Calculated properties

Q: What does PET-OMAD-S (machine-learned potential) give for Mg<sub>3</sub>ZnSeTe<sub>3</sub> in Cm (biaxial ε<sub>∥</sub> = +0.75%, (100) plane)?
A: The wavenumber of the lowest-lying optical phonon at the Brillouin zone centre (negative if imaginary) is 34.92 1/cm.

Q: What does LDA give for Ca2CdO3 in Immm?
A: The wavenumber of the lowest-lying optical phonon at the Brillouin zone centre (negative if imaginary) is -194.5 1/cm.

Task: estimate the r²SCAN result for IrAl<sub>5</sub> in Pmmm (+2.4% biaxial strain in (010), no Poisson relaxation).
Answer: wavenumber of the lowest-lying optical phonon at the Brillouin zone centre (negative if imaginary) 105.2 1/cm

Task: estimate the HSE12s result for AlB2-type ScB<sub>2</sub> in P6/mmm (biaxial ε<sub>∥</sub> = +0.8%, (0001) plane).
Answer: wavenumber of the lowest-lying optical phonon at the Brillouin zone centre (negative if imaginary) 424.0 1/cm